Task: estimate the r2SCAN+rVV10 result for ordered K$_{2}$AgIn$_{0.25}$Al$_{0.75}$As$_{2}$ [P222, No. 16].
Answer: calculated E$_{gap}$ 0.98 eV

Task: estimate the r2SCAN+rVV10 result for BaPbV2O7 [Pc].
Answer: shear modulus of elasticity 22 GPa and Young's modulus (Y) 57 GPa

Q: What does r2SCAN give for the (110) surface of ordered ZnGe$_{0.5}$Si$_{0.5}$As$_{2}$ [Pc, No. 7] (remark: may be polar)?
A: The surface energy γ is 0.65 J/m^2.

Task: estimate the HSE06 result for ZnAl2SnN4 [I-4].
Answer: largest eigenvalue of the κ$_{l}$ tensor at 300 K (HSE06 + BTE) 55.77 W m-1 K-1

Task: estimate the HSEsol result for BaPbHf$_{2}$Se$_{2}$S$_{4}$ [Pmn2$_{1}$, No. 31].
Answer: low-frequency dielectric constant 45.5

Task: estimate the r2SCAN result for Ra$_{2}$AuP [Fm$\bar{3}$m, No. 225].
Answer: B$_{0}$ 37 GPa

Task: estimate the r2SCAN result for HfTa$_{4}$C$_{4}$ [I4/m, No. 87].
Answer: heat of formation -0.75 eV per atom

Q: What does r2SCAN give for Ni$_{6}$GeSiB [P$\bar{6}$, No. 174]?
A: The net magnetization is 0.00 Bohr magnetons per atom.

Q: What does HSE06 give for Sr$_{2}$EuMgSi$_{2}$O$_{8}$ [P$\bar{1}$, No. 2]?
A: The calculated E$_{gap}$ is 2.97 eV.

Task: estimate the r2SCAN+rVV10 result for Ta$_{2}$FeCoSnSb [R3m, No. 160] (temperature: 300).
Answer: r2SCAN BTE lattice thermal conductivity along c at 300 K 24.71 W m-1 K-1

Q: What does r2SCAN+rVV10 give for the (010) surface of CsRbCd$_{2}$MnTe$_{4}$ [Ima2, No. 46]?
A: The surface energy γ is 0.32 J/m^2.

Task: estimate the G0W0 from r2SCAN result for Y3InTe2 [Immm].
Answer: G0W0 electron lifetime at 2 eV 7.4 fs, single-shot GW inelastic MFP of excited electrons at 2 eV 3.0 nm, single-shot GW inelastic MFP of excited electrons at 5 eV 0.8 nm, inelastic lifetime τ of 2 eV holes in the G0W0 approximation 2.4 fs and inelastic mean free path (IMFP) of 2 eV holes from G₀W₀ 0.6 nm

Task: estimate the r2SCAN+rVV10 result for BiSbAs$_{2}$ [Pm, No. 6].
Answer: volume 27.1 Å³ per atom

Task: estimate the r2SCAN, at 300 K with vibrations result for Mg$_{6}$ZnBe$_{5}$Si$_{6}$O$_{24}$ [P1, No. 1].
Answer: r2SCAN volume at 300 K including vibrational effects 10.83 Å³ per atom

Q: What does HSE06, on the structure from r2SCAN, of the electrons alone, at long wavelengths give for Gd5Ti2TaO14 [P1]?
A: The refractive index n is 2.113 and the Δn is 0.035.

Q: What does r2SCAN+rVV10 give for Pb$_{2}$Y$_{3}$SbTe$_{8}$ [C2/m, No. 12]?
A: The volume is 35.5 Å³ per atom.

Q: What does r2SCAN give for thallium antimonide [Fm$\bar{3}$m, No. 225]?
A: The shear modulus of elasticity is 15 GPa and the Young's modulus (Y) is 40 GPa.

Q: What does Meep, on r2SCAN give for NiIr$_{2}$S$_{4}$ [Fd$\bar{3}$m, No. 227]?
A: The WGP ER (λ = 193 nm) is 31.9 dB and the wire-grid transmittance T at λ = 193 nm is 26 %.

Q: What does r2SCAN, from the optical spectrum give for CsAu$_{2}$Cd$_{2}$ [I4/mmm, No. 139]?
A: The Drude plasma frequency is 4.72 eV.

Q: What does r2SCAN give for LiPr$_{2}$FeO$_{6}$ [P2$_{1}$/c, No. 14]?
A: The B$_{0}$ is 109 GPa.

Q: What does r2SCAN+rVV10 give for Sn$_{3}$SbAs$_{2}$ [P$\bar{3}$m1, No. 164]?
A: The net magnetization is 0.00 Bohr magnetons per atom.

Task: estimate the HSE06 result for osmium tetraboride [P4$_{2}$/nmc, No. 137].
Answer: heat of formation -0.10 eV per atom

Q: What does HSE06+D3 give for lunar caustic [P2$_{1}$2$_{1}$2$_{1}$, No. 19]?
A: The calculated lowest direct bandgap is 4.35 eV, the calculated density is 4.32 g cm⁻³ and the energy above the convex hull of competing phases is 12 meV per atom.
Experimentally, AgNO3 (orthorhombic, Pbca) has a density of 4352 kg/m³ (293 K).

Task: estimate the r2SCAN result for the (10$\bar{1}$7) surface of Si$_{2}$B$_{7}$P$_{7}$ [R3m, No. 160] (remark: may be polar).
Answer: surface energy γ 1.85 J/m^2